Simulation summary

Formula & Symmetry & Method & Result \\
\hline
orthorhombic La$_2$InSn & #38 & r²SCAN & shortest In–Sn bond length 2.96 angstrom; shortest La–In bond length 3.37 angstrom; shortest La–Sn bond length 3.38 angstrom \\
rhombohedral Li$_3$CuFe$_3$O$_8$ & #166 & r2SCAN+U & volume 10 Å3/atom \\
TlEuMo2O8 & Pbcn & r²SCAN & average Tl Bader charge 0.88 e; average Eu Bader charge 2.22 e; average Mo Bader charge 2.74 e; average O Bader charge -1.07 e \\
triclinic C$_{11}$H$_6$ClN$_4$O$_3$Re & #2 & r2SCAN+rVV10 & absolute value of eQV_zz/h at the chlorine nucleus 26.7 MHz; highest NQR transition frequency for Cl 13.4 MHz \\
monoclinic Nb$_2$V$_2$Mo$_3$ & #12 & r²SCAN & Nb 4d electron count per atom (filled states) 4.3; centre of gravity of the occupied Nb 4d states with respect to the Fermi energy -2.00 eV; V 3d electron count per atom (filled states) 3.9; centre of gravity of the occupied V 3d states with respect to the Fermi energy -1.47 eV; Mo 4d electron count per atom (filled states) 5.3; centre of gravity of the occupied Mo 4d states with respect to the Fermi energy -2.25 eV \\
orthorhombic LuScS$_2$Br$_2$ & #25 & r2SCAN+rVV10 & volume 26 Å3/atom \\
monoclinic Tl$_2$Cu(SeO$_3$)$_2$ & #12 & r2SCAN+rVV10 & E$_f$ -0.9 eV per atom \\
tetragonal Cs$_2$GeI$_2$Br$_2$ & #139 & r2SCAN+rVV10 & in-plane electron effective mass m*$_{ab}$ 0.19 m_0; effective mass of electrons along the crystallographic c axis 6.2 m_0 \\
C15H13MnNO5 & P-1 & r2SCAN+rVV10 & V$_{zz}$(N) 5.09 ×10²¹ V/m²; asymmetry parameter η of the N EFG tensor 0.29; absolute value of eQV_zz/h at the nitrogen nucleus 2.52 MHz; highest NQR transition frequency for N 2.07 MHz \\
Tl3At2Br & Immm & r2SCAN+rVV10 & average Tl Bader charge 0.57 e; average At Bader charge -0.52 e; average Br Bader charge -0.68 e \\
tetragonal Mg$_3$In$_2$Sn & #123 & r²SCAN & DOS at E$_F$ with SOC 0.36 per eV per atom \\
Cl6CsRbTh & P-31c, #163 & r2SCAN+rVV10 & average Cs Bader charge 0.89 e; average Rb Bader charge 0.88 e; average Th Bader charge 2.63 e; average Cl Bader charge -0.73 e \\
Ti2AuIn & P4/mmm & r²SCAN & shortest Au–In bond length 2.89 angstrom; shortest Ti–Ti bond length 2.89 angstrom \\
rhombohedral La$_3$MnPt$_8$ & #160 & r²SCAN & net spin moment 0.4 μ_B/atom \\
tetragonal MnFe$_4$ & #87 & r²SCAN & normalized volume derivative of the magnetic moment, (V/M)(dM/dV) 0.50; bulk modulus (K) 149 GPa \\
ZrPtSn & P63mc & r²SCAN & Sn 5p electron count per atom (filled states) 3.0; centre of gravity of the occupied Sn 5p states with respect to the Fermi energy -3.77 eV \\